DFT results

Calculations on the Ba_{Hf}–N_{O} pair in monoclinic HfO2 (in its lowest form at each charge) with r²SCAN (remark: not checked against measurements) yield a (3+/2+) triple donor level above the valence band of 0.54 eV, a pressure coefficient of the (+3/+2) transition level relative to the valence band maximum of -9 meV/GPa and a pressure coefficient of the (+3/+2) transition level relative to the conduction band, as depth below the CBM of 15 meV/GPa.

With r²SCAN, we obtain for the Ca_{Ga}–Zn_{Ga} pair in wurtzite GaN (space group P63mc) (in its lowest form at each charge) (remark: the pair may not be bound; its two charges lie on unlike sites or axes; not checked against measurements) a (−/2−) double acceptor level above the valence band of 0.99 eV, a pressure coefficient of the (-1/-2) transition level relative to the valence band maximum of 7 meV/GPa and a pressure coefficient of the (-1/-2) transition level relative to the conduction band, as depth below the CBM of 28 meV/GPa.